Formula	Space group	Case	Method	Result
Li$_{4}$Ag$_{4}$In	No. 139	-	r2SCAN	shear modulus 20 GPa; Young's modulus 52 GPa
PdZn$_{8}$In$_{7}$P$_{8}$S$_{8}$	No. 160	-	B3LYP	formation energy -0.59 eV per atom
NaLi$_{2}$Bi	No. 225	-	an optimally tuned hybrid (PBE-based)	tuned share of exact exchange at short range 43.7 %; spread of the Wannier function that it's tuned on 3.55 Å²
HfMn$_{3}$	No. 156	-	r2SCAN	largest atomic moment 3.97 μB; magnetisation 0.00 T; size of the spin polarisation at Fermi level 0.00 %; lead of parallel spins over the best other order -219 meV per magnetic atom
Hf$_{4}$Zr$_{6}$Ga$_{3}$Sb$_{3}$	No. 189	-	r2SCAN	bulk modulus 121 GPa
NbCo2B4	Immm	(110) surface, no spin	r2SCAN	surface energy 2.64 J/m²
HfSe$_{3}$	No. 11	-	r2SCAN+D4	formation energy -1.17 eV per atom
CuSbS3	P21/c	-	r2SCAN+rVV10	volume 23.0 Å³ per atom